Within HSE06, Y(C) in 4H-silicon carbide (4H polytype, Y displaced from the quasi-cubic C site into a vacancy-interstitial-like configuration, q = +3) (remark: from a small supercell, whose images affect the defect strongly) is found to have an Y–Si distance (3rd to 4th nearest Si among the neighbors of Y and of its initial site) of 2.74 Å and a stretching constant k(Y–Si) for the 3rd–4th nearest Si among atoms neighboring Y or its starting site of 6.3 eV/Å².